- aminated monoclinic HfO2(001), with 3.8 bridging NH2 and 3.8 bridging OH per nm², surface Hf atom (bonded to 6 O and N, and to F of the adsorbate; 1.5 Å below the adsorbate-free surface's top heavy atom) beside intact adsorbed BF3, coverage 0.95 per nm²: r2SCAN ΔSCF on r2SCAN+rVV10 geometries (remark: its lab check passed, but had no case like this; the surface is metastable, as it has a lower form; its calibration, in a metal, may not carry over; less sure for a transition metal in a compound) BE(Hf 4f7/2) relative to E_vac of the surface prior to adsorption (single-line experimental calibration) 21.18 eV